cadmium dibromide (space group P6_3mc, no. 186), 2D sheet, 4-layer-thick film by DFT-LDA => energy of cleavage 0.1 J m-2